First-principles data

Compound  Space group  Case  Method  Remark  Result
PdNiRh8Ti6  I4/mmm  -  PBEsol  doubtful: the average over energy may be far from the value at the Fermi level itself, and can even change the other way  density of states within about 0.4 eV of the Fermi energy 0.756 states/eV per atom
Nb2TaGe6  C222  (001) slab, 13.5 Å thin film  r2SCAN+D3(BJ)  doubtful: it includes the strain energy of another functional's geometry  surface energy γ 2.22 J m-2
RuTa4  I4/m  (110) slab, 5.1 Å thin film  MGGAC  -  density of states within about 0.2 eV of the Fermi energy 1.510 states/eV per atom
ordered Sn0.6Ge0.4  I-4m2  neutral Ge_Sn center (site 2 of 3), 30-atom simulation cell, Sn-rich chemical potentials  r2SCAN+D3(BJ)  doubtful: it includes the strain energy of another functional's geometry  formation enthalpy 0.03 eV
ordered In0.25Ga0.5Al0.25P  Pm  Zn_In center, 1 out of 4  HSE06  -  substitution energy 0.88 eV
Ni3Si  Pm-3m  Ru substituting for Ni, 1 in 24  MACE-MPA-0 (machine-learned potential)  -  substitution energy 0.82 eV
NiCo2Fe5  I4/mmm  -  PBEsol  -  density of states within about 0.4 eV of the Fermi energy 0.890 states/eV per atom; spin polarization around the Fermi energy -53.07 %; largest atomic spin magnetic moment 2.697 Bohr magnetons
Al3PtY3Si2  P-62m  (10-10) slab, 17.8 Å thin film  HSE06  -  WF 2.92 eV
PtMnF6  R-3  (10-10) slab, 4.5 Å thin film  r2SCAN  not the ground state  mean distance to the closest neighbouring atom 1.880 angstrom; extent of the slab's atomic coordinates along the surface normal 2.831 angstrom; shortest nearest-neighbor distance 1.711 angstrom
GaTi3  Pm-3m  (111) slab, 13.7 Å thin film  HSE06  -  density of states within about 0.2 eV of the Fermi energy 0.841 states/eV per atom
LuLa3O6  Pm  S_O center (site 1 of 6), 1 out of 18  r2SCAN  doubtful: two programs disagree under PBEsol  substitution energy 2.51 eV
scheelite-type MoCaO4  I41/a  P_O center, 1 out of 16  PBEsol  -  net μ_spin per cell 1 Bohr magnetons; largest atomic spin magnetic moment 0.309 Bohr magnetons